Simulation summary

cubic indium arsenide (F-43m), substitutional Er impurity at the In site by DD-RSH-CAM (remark: this method missed its lab check) => single stable charge state of the dopant 0.00 e
HfO2 (P42/nmc), Gd on Hf's site by r²SCAN with HSE06 band edges (remark: a further charge may be stable; this method missed its lab check) => single stable charge state of the dopant -1 e
2H-WSe2 (P63/mmc), S on Se's site by r²SCAN+rVV10 with HSE06 band edges => single stable charge state of the dopant 0.00 e
zinc-blende gallium(III) arsenide (#216), In on the Ga site (InGa) by HSE06 => single stable charge state of the dopant 0.00 e